NiAl₂S₄ in Imma was studied in DFT (r2SCAN), where its number of 3d electrons per nickel atom in filled states equals 8.4, its occupied Ni 3d band centre relative to the VBM equals -2.81 eV, its number of 3p electrons per aluminum atom in filled states equals 1.7, its number of 3p electrons per sulfur atom in filled states equals 4.8 and its occupied S 3p band centre relative to the VBM equals -3.20 eV.
Within r2SCAN+rVV10, Co(CH₄N₂S)₂(SCN)₂ in P1̄ is found to have a number of 1s electrons per hydrogen atom in filled states of 0.5, an occupied H 1s band centre relative to the VBM of -8.82 eV, a number of 3p electrons per sulfur atom in filled states of 4.4 and an occupied S 3p band centre relative to the VBM of -2.59 eV.
alpha-CrO(OH) in R3m was studied in r2SCAN+U+rVV10, where its number of 3d electrons per chromium atom in filled states equals 4.1, its occupied Cr 3d band centre relative to the VBM equals -2.33 eV, its number of 2p electrons per oxygen atom in filled states equals 5.0, its occupied O 2p band centre relative to the VBM equals -4.06 eV, its number of 1s electrons per hydrogen atom in filled states equals 0.3 and its occupied H 1s band centre relative to the VBM equals -7.52 eV.
Ti₃CrRh₂ in P4/mmm was studied in DFT (r2SCAN), where its number of 3d electrons per titanium atom in filled states equals 2.8, its occupied Ti 3d band centre relative to EF equals -2.35 eV, its number of 3d electrons per chromium atom in filled states equals 5.3, its occupied Cr 3d band centre relative to EF equals -1.58 eV, its number of 4d electrons per rhodium atom in filled states equals 8.3 and its occupied Rh 4d band centre relative to EF equals -3.62 eV.
Within DFT (r2SCAN), Ag₅Zn₂Ga₄ in C2/m is found to have a number of 4p electrons per gallium atom in filled states of 2.5 and an occupied Ga 4p band centre relative to EF of -3.80 eV.
Within DFT (r2SCAN), HfAsTe in Immm is found to have a number of 5d electrons per hafnium atom in filled states of 3.1, an occupied Hf 5d band centre relative to EF of -2.81 eV, a number of 4s electrons per arsenic atom in filled states of 1.6, an occupied As 4s band centre relative to EF of -10.94 eV, a number of 4p electrons per arsenic atom in filled states of 3.6 and an occupied As 4p band centre relative to EF of -3.09 eV.
Ba₂AuZnSn₂ in P6̄m2 was studied in DFT (r2SCAN), where its number of 5p electrons per barium atom in filled states equals 6.0, its occupied Ba 5p band centre relative to EF equals -13.60 eV, its number of 5d electrons per gold atom in filled states equals 9.7, its occupied Au 5d band centre relative to EF equals -4.40 eV, its number of 3d electrons per zinc atom in filled states equals 10 and its occupied Zn 3d band centre relative to EF equals -7.18 eV.
Sr₆CuAg₃ in P2₁/m was studied in DFT (r2SCAN), where its number of 3d electrons per copper atom in filled states equals 9.9, its occupied Cu 3d band centre relative to EF equals -2.75 eV, its number of 4d electrons per silver atom in filled states equals 9.9 and its occupied Ag 4d band centre relative to EF equals -5.08 eV.
Within DFT (r2SCAN), PtSn₆Sb in C2/m is found to have a number of 5d electrons per platinum atom in filled states of 9.0, an occupied Pt 5d band centre relative to EF of -3.94 eV, a number of 5s electrons per tin atom in filled states of 1.6, an occupied Sn 5s band centre relative to EF of -7.13 eV, a number of 5p electrons per tin atom in filled states of 2.4 and an occupied Sn 5p band centre relative to EF of -3.02 eV.
Rb2CuPu3O12 in P-1 was studied in r2SCAN+U, where its number of 5f electrons per plutonium atom in filled states equals 4.8, its occupied Pu 5f band centre relative to the VBM equals -2.31 eV, its number of 2p electrons per oxygen atom in filled states equals 4.5 and its occupied O 2p band centre relative to the VBM equals -2.92 eV.
Within r2SCAN+rVV10, C₂₃H₁₃Cl₂NO in P1̄ is found to have a number of 2p electrons per carbon atom in filled states of 2.7, an occupied C 2p band centre relative to the VBM of -5.38 eV, a number of 1s electrons per hydrogen atom in filled states of 0.7, an occupied H 1s band centre relative to the VBM of -6.52 eV, a number of 2p electrons per oxygen atom in filled states of 4.6 and an occupied O 2p band centre relative to the VBM of -5.45 eV.
AgAsS₂ in Cc was studied in DFT (r2SCAN), where its number of 4d electrons per silver atom in filled states equals 9.9, its occupied Ag 4d band centre relative to the VBM equals -3.21 eV, its number of 4s electrons per arsenic atom in filled states equals 1.8, its occupied As 4s band centre relative to the VBM equals -10.73 eV, its number of 4p electrons per arsenic atom in filled states equals 2.7 and its number of 3p electrons per sulfur atom in filled states equals 4.6.
Within DFT (r2SCAN), MgZn3Ga in P21/m is found to have a number of 3d electrons per zinc atom in filled states of 10, an occupied Zn 3d band centre relative to EF of -7.91 eV, a number of 4s electrons per gallium atom in filled states of 1.6, an occupied Ga 4s band centre relative to EF of -6.47 eV, a number of 4p electrons per gallium atom in filled states of 3.3 and an occupied Ga 4p band centre relative to EF of -3.31 eV.
Within DFT (r2SCAN), Ti₂PtGe₂ in C2/m is found to have a number of 4p electrons per germanium atom in filled states of 3.1 and an occupied Ge 4p band centre relative to EF of -4.04 eV.
C₁₆H₆O₈Pb₂ in C2/m was studied in r2SCAN+rVV10, where its number of 6s electrons per lead atom in filled states equals 1.9, its occupied Pb 6s band centre relative to the VBM equals -5.73 eV, its number of 6p electrons per lead atom in filled states equals 1.0, its occupied Pb 6p band centre relative to the VBM equals -3.85 eV, its number of 1s electrons per hydrogen atom in filled states equals 0.7 and its occupied H 1s band centre relative to the VBM equals -5.97 eV.
Within r2SCAN+U, Ca4Zn3FeSi8O24 in P1 is found to have a number of 3d electrons per zinc atom in filled states of 10, an occupied Zn 3d band centre relative to the VBM of -5.60 eV, a number of 3d electrons per iron atom in filled states of 6.2, an occupied Fe 3d band centre relative to the VBM of -3.26 eV, a number of 3p electrons per silicon atom in filled states of 0.9 and an occupied Si 3p band centre relative to the VBM of -6.74 eV.
Within DFT (r2SCAN), Mo3Cr in Cmmm is found to have a number of 4d electrons per molybdenum atom in filled states of 5.2, an occupied Mo 4d band centre relative to EF of -2.90 eV, a number of 3d electrons per chromium atom in filled states of 5.0 and an occupied Cr 3d band centre relative to EF of -2.36 eV.
Sr2InBiN in P4/mmm was studied in r2SCAN+rVV10, where its number of 6p electrons per bismuth atom in filled states equals 4.4, its occupied Bi 6p band centre relative to EF equals -1.93 eV, its number of 2p electrons per nitrogen atom in filled states equals 4.4 and its occupied N 2p band centre relative to EF equals -2.48 eV.
Nb₄AlC₂As in P6̄m2 was studied in DFT (r2SCAN), where its number of 4d electrons per niobium atom in filled states equals 4.1, its occupied Nb 4d band centre relative to EF equals -3.42 eV, its number of 3p electrons per aluminum atom in filled states equals 2.1, its occupied Al 3p band centre relative to EF equals -2.87 eV, its number of 2p electrons per carbon atom in filled states equals 3.1 and its occupied C 2p band centre relative to EF equals -4.70 eV.
Within DFT (r2SCAN), CrCo₃As₄ in Pm is found to have a number of 4p electrons per arsenic atom in filled states of 3.6 and an occupied As 4p band centre relative to EF of -4.28 eV.
Within r2SCAN+U, BaVMoO₆ in C2 is found to have a number of 5p electrons per barium atom in filled states of 5.9, an occupied Ba 5p band centre relative to the VBM of -11.68 eV, a number of 3d electrons per vanadium atom in filled states of 2.9, an occupied V 3d band centre relative to the VBM of -3.69 eV, a number of 4d electrons per molybdenum atom in filled states of 3.3 and an occupied Mo 4d band centre relative to the VBM of -5.72 eV.
Eu₂Os₃B₅ in C2 was studied in DFT (r2SCAN), where its number of 2p electrons per boron atom in filled states equals 2.4 and its occupied B 2p band centre relative to EF equals -4.52 eV.
Sc₂Co₃Ge₄ in Cmce was studied in DFT (r2SCAN), where its number of 3d electrons per scandium atom in filled states equals 2.0, its occupied Sc 3d band centre relative to EF equals -2.27 eV, its number of 3d electrons per cobalt atom in filled states equals 8.0, its occupied Co 3d band centre relative to EF equals -1.83 eV, its number of 4s electrons per germanium atom in filled states equals 1.4 and its occupied Ge 4s band centre relative to EF equals -9.14 eV.
La₄IrZn₃ in P4/mmm was studied in DFT (r2SCAN), where its number of 3d electrons per zinc atom in filled states equals 9.9 and its occupied Zn 3d band centre relative to EF equals -7.18 eV.